Computed values

Formula & Symmetry & Functional & Result \\
\hline
MgCuAu2 & P4/mmm & r²SCAN & average interband contribution to Im(ε) in the 800–2500 nm range 12 \\
K3AgSe4 & Immm & r2SCAN+rVV10 & closest Se–Se contact distance 2.46 Å; closest Ag–Se contact distance 2.66 Å; closest K–Se contact distance 3.27 Å \\